Relaxed structures from a DFT study of perovskite CaTiO3 with 1 Ta for Ti and 1 N for O in 8 formula units; lowest arrangement found, stress-free

They can include metastable forms, forms that only their symmetry keeps from distorting, and reference structures, such as a clean host or a free molecule. Many lattices were held, and may come from another functional. Learned potentials proposed many of the starting structures, and made any amorphous part.

A crystal, started in the perovskite structure (8 Ca, 1 N, 23 O, 1 Ta and 7 Ti atoms), relaxed in PBEsol with the lattice free:
40
Lattice="7.6345 -0.075 0.001 -0.0751 7.6893 0.0046 0.001 0.0046 7.6162" pbc="T T T"
Ca 4.038 3.631 0.012
Ca 3.962 7.452 0.027
Ca 0.138 7.596 0.03
O 2.242 -0.001 1.539
O 3.807 5.443 1.525
O 0.023 1.643 1.574
O 6.038 3.803 1.584
Ti 5.73 1.839 1.916
Ti 1.922 1.85 1.89
Ti 1.835 5.707 1.9
Ti 5.667 5.657 1.926
O 5.468 -0.039 2.18
O 3.847 2.202 2.18
O 1.615 3.861 2.208
O -0.008 6.095 2.24
Ca 7.47 0.085 3.801
Ca 3.727 0.199 3.795
O 1.719 1.561 3.757
O 6.111 2.074 3.785
Ca 3.584 3.889 3.783
Ca 7.484 3.924 3.792
O 5.446 5.338 3.783
O 2.338 5.981 3.762
O 1.581 3.835 5.324
O -0.045 6.075 5.309
O 5.439 -0.045 5.391
O 3.859 2.234 5.384
Ti 5.726 1.811 5.706
Ti 1.946 1.862 5.742
Ti 5.732 5.654 5.747
Ta 1.906 5.807 5.709
N 2.262 0.011 6.004
O 0.004 1.629 6.01
O 6.052 3.809 5.998
O 3.816 5.375 6.061
O 5.397 1.666 7.601
O 2.139 2.342 7.606
Ca 0.111 3.58 7.601
O 1.435 5.505 7.615
O 5.959 6.09 7.586
